Relaxed structures from a DFT study of these cases:
- cleavage on the (11-20) plane of Zn (P63/mmc)
- the (11-20) surface of Zn (P63/mmc)

They can include metastable forms, forms that only their symmetry keeps from distorting, and reference structures, such as a clean host or a free molecule. Many lattices were held, and may come from another functional. Learned potentials proposed many of the starting structures, and made any amorphous part.

A slab (24 Zn atoms), relaxed in r2SCAN with the first 6 atoms held:
24
Lattice="4.518 0 0 0 4.9198 0 0 0 28.2" pbc="T T F"
Zn 0.753 1.23 12.771
Zn 3.765 3.69 12.771
Zn 3.012 1.23 14.075
Zn 1.506 3.69 14.075
Zn 0.753 1.23 15.38
Zn 3.765 3.69 15.38
Zn 3.078 1.23 6.409
Zn 3.909 3.69 7.276
Zn 0.819 1.23 7.431
Zn 1.608 3.69 8.654
Zn 2.966 1.23 8.958
Zn 0.71 1.23 10.14
Zn 3.832 3.69 10.051
Zn 1.537 3.69 11.401
Zn 2.998 1.23 11.501
Zn 2.981 1.23 16.749
Zn 1.52 3.69 16.65
Zn 3.808 3.69 18.011
Zn 0.686 1.23 18.1
Zn 1.552 3.69 19.193
Zn 2.91 1.23 19.497
Zn 3.699 3.69 20.72
Zn 0.609 1.23 20.875
Zn 1.44 3.69 21.742

A slab (24 Zn atoms), relaxed in r2SCAN with the first 8 atoms held:
24
Lattice="4.518 0 0 0 4.9198 0 0 0 26.8" pbc="T T F"
Zn 3.012 1.23 11.467
Zn 1.506 3.69 11.467
Zn 0.753 1.23 12.771
Zn 3.765 3.69 12.771
Zn 3.012 1.23 14.075
Zn 1.506 3.69 14.075
Zn 0.753 1.23 15.38
Zn 3.765 3.69 15.38
Zn 2.573 2.275 6.49
Zn 1.949 4.736 6.493
Zn 0.387 1.508 7.393
Zn 4.131 3.968 7.4
Zn 2.901 0.982 8.888
Zn 1.617 3.433 8.888
Zn 0.695 1.243 10.142
Zn 3.824 3.703 10.139
Zn 2.953 1.248 16.716
Zn 1.561 3.712 16.711
Zn 0.641 1.03 17.961
Zn 3.867 3.475 17.96
Zn 2.609 1.576 19.497
Zn 1.869 4.031 19.451
Zn 4.206 4.827 20.34
Zn 0.278 2.369 20.362

A slab (48 Zn atoms), relaxed in r2SCAN with the first 16 atoms held:
48
Lattice="4.518 0 0 0 9.8396 0 0 0 26.8" pbc="T T F"
Zn 3.012 1.23 11.467
Zn 1.506 3.69 11.467
Zn 3.012 6.15 11.467
Zn 1.506 8.61 11.467
Zn 0.753 1.23 12.771
Zn 3.765 3.69 12.771
Zn 0.753 6.15 12.771
Zn 3.765 8.61 12.771
Zn 3.012 1.23 14.075
Zn 1.506 3.69 14.075
Zn 3.012 6.15 14.075
Zn 1.506 8.61 14.075
Zn 0.753 1.23 15.38
Zn 3.765 3.69 15.38
Zn 0.753 6.15 15.38
Zn 3.765 8.61 15.38
Zn 2.546 2.314 6.486
Zn 1.965 4.774 6.488
Zn 2.546 7.234 6.486
Zn 1.965 9.694 6.488
Zn 0.368 1.515 7.383
Zn 4.139 3.974 7.397
Zn 0.368 6.435 7.383
Zn 4.139 8.894 7.397
Zn 2.901 0.961 8.889
Zn 1.612 3.417 8.89
Zn 2.901 5.88 8.889
Zn 1.612 8.337 8.89
Zn 0.694 1.173 10.137
Zn 3.821 3.638 10.138
Zn 0.694 6.093 10.137
Zn 3.821 8.558 10.138
Zn 2.96 1.186 16.717
Zn 1.562 3.647 16.715
Zn 2.96 6.106 16.717
Zn 1.562 8.567 16.715
Zn 0.653 1.014 17.961
Zn 3.872 3.472 17.96
Zn 0.653 5.934 17.961
Zn 3.872 8.391 17.96
Zn 2.629 1.569 19.476
Zn 1.892 4.029 19.46
Zn 2.629 6.489 19.476
Zn 1.892 8.949 19.46
Zn 0.286 2.381 20.367
Zn 4.239 4.84 20.369
Zn 0.286 7.301 20.367
Zn 4.239 9.76 20.369

A slab (48 Zn atoms), relaxed in r2SCAN with the first 12 atoms held:
48
Lattice="4.518 0 0 0 9.8396 0 0 0 28.2" pbc="T T F"
Zn 0.753 1.23 12.771
Zn 3.765 3.69 12.771
Zn 0.753 6.15 12.771
Zn 3.765 8.61 12.771
Zn 3.012 1.23 14.075
Zn 1.506 3.69 14.075
Zn 3.012 6.15 14.075
Zn 1.506 8.61 14.075
Zn 0.753 1.23 15.38
Zn 3.765 3.69 15.38
Zn 0.753 6.15 15.38
Zn 3.765 8.61 15.38
Zn 1.608 3.652 6.626
Zn 3.819 2.375 6.789
Zn 3.817 4.922 6.811
Zn 1.492 1.209 7.434
Zn 1.49 6.097 7.444
Zn 3.762 0.07 7.894
Zn 3.763 7.23 7.917
Zn 1.502 8.573 8.471
Zn 0.552 3.654 9.07
Zn 2.866 2.383 9.377
Zn 2.869 4.929 9.407
Zn 0.676 1.143 10.103
Zn 0.673 6.172 10.123
Zn 3.8 8.582 10.168
Zn 1.52 8.601 11.402
Zn 3.001 1.076 11.507
Zn 1.564 3.66 11.475
Zn 2.992 6.296 11.504
Zn 1.526 3.544 16.647
Zn 1.517 8.763 16.644
Zn 2.998 1.239 16.749
Zn 2.954 6.18 16.676
Zn 0.718 1.258 17.983
Zn 3.845 3.668 18.028
Zn 3.842 8.696 18.048
Zn 1.649 4.91 18.744
Zn 1.652 7.457 18.774
Zn 3.966 6.186 19.081
Zn 3.016 1.267 19.68
Zn 0.755 2.61 20.234
Zn 0.756 9.77 20.257
Zn 3.028 3.742 20.707
Zn 3.026 8.631 20.717
Zn 0.701 4.918 21.34
Zn 0.699 7.465 21.362
Zn 2.91 6.187 21.525

A slab (48 Zn atoms), relaxed in r2SCAN with the first 12 atoms held:
48
Lattice="4.518 0 0 0 9.8396 0 0 0 28.2" pbc="T T F"
Zn 0.753 1.23 12.771
Zn 3.765 3.69 12.771
Zn 0.753 6.15 12.771
Zn 3.765 8.61 12.771
Zn 3.012 1.23 14.075
Zn 1.506 3.69 14.075
Zn 3.012 6.15 14.075
Zn 1.506 8.61 14.075
Zn 0.753 1.23 15.38
Zn 3.765 3.69 15.38
Zn 0.753 6.15 15.38
Zn 3.765 8.61 15.38
Zn 1.617 3.332 6.448
Zn 3.82 4.561 6.567
Zn 3.855 2.061 6.68
Zn 1.521 5.773 6.992
Zn 3.81 7.035 7.04
Zn 1.559 0.962 7.11
Zn 1.564 8.247 7.061
Zn 3.837 9.5 7.568
Zn 0.551 3.897 8.913
Zn 2.888 5.191 9.133
Zn 2.782 2.498 9.185
Zn 1.823 9.628 9.328
Zn 0.703 6.285 9.958
Zn 3.96 8.563 10.075
Zn 0.516 1.74 10.22
Zn 2.93 1.141 11.443
Zn 1.594 3.848 11.422
Zn 3.055 6.125 11.45
Zn 1.581 8.38 11.49
Zn 1.505 8.7 16.572
Zn 1.611 3.691 16.887
Zn 3.896 2.373 17.559
Zn 3.93 4.994 17.621
Zn 3.893 7.546 17.808
Zn 1.68 6.188 17.894
Zn 1.63 1.208 17.952
Zn 3.877 0.105 18.757
Zn 1.628 8.616 19.04
Zn 0.625 3.805 19.766
Zn 2.871 2.536 20.212
Zn 2.874 5.096 20.195
Zn 0.621 6.366 20.433
Zn 0.623 1.41 20.779
Zn 2.896 7.481 21.097
Zn 2.813 0.177 21.274
Zn 0.557 8.775 21.441
